Simulation summary

[PBEsol+DMFT] trirutile Ta2VO6, W on the Ta site, site fraction 1/8 (remark: not the ground state): largest lasting magnetic moment of any d shell in the paramagnetic regime = 2.897 Bohr magnetons, highest instantaneous on-site magnetic moment of the d electrons = 3.011 Bohr magnetons
[PBEsol+DMFT] hexagonal TiCu2 (P6_3/mmc): largest lasting magnetic moment of any d shell in the paramagnetic regime = 0.749 Bohr magnetons, highest instantaneous on-site magnetic moment of the d electrons = 1.797 Bohr magnetons, QP mass enhancement = 1.518
[PBEsol+DMFT] hexagonal Mn5Si (P-62m): largest lasting magnetic moment of any d shell in the paramagnetic regime = 0.568 Bohr magnetons, highest instantaneous on-site magnetic moment of the d electrons = 2.093 Bohr magnetons
[PBEsol+DMFT] triclinic VNCl4 (P-1), neutral N vacancy, 36-atom supercell: largest lasting magnetic moment of any d shell in the paramagnetic regime = 1.162 Bohr magnetons, highest instantaneous on-site magnetic moment of the d electrons = 1.765 Bohr magnetons
[PBEsol+DMFT] rhombohedral KCrS2 (R3m), Zn on the Cr site, site fraction 1/7: largest lasting magnetic moment of any d shell in the paramagnetic regime = 3.060 Bohr magnetons, highest instantaneous on-site magnetic moment of the d electrons = 3.284 Bohr magnetons
[PBEsol+DMFT] monoclinic Mn2PtNi3 (P2/m): largest lasting magnetic moment of any d shell in the paramagnetic regime = 3.644 Bohr magnetons, highest instantaneous on-site magnetic moment of the d electrons = 3.787 Bohr magnetons
[PBEsol+DMFT] rhombohedral V3AgS6 (R-3), (11-20) face, 5.5 Å thick film: largest lasting magnetic moment of any d shell in the paramagnetic regime = 0.409 Bohr magnetons, highest instantaneous on-site magnetic moment of the d electrons = 1.829 Bohr magnetons
[PBEsol+DMFT] Fe2RhAu (I4/mmm): largest lasting magnetic moment of any d shell in the paramagnetic regime = 2.555 Bohr magnetons, highest instantaneous on-site magnetic moment of the d electrons = 2.784 Bohr magnetons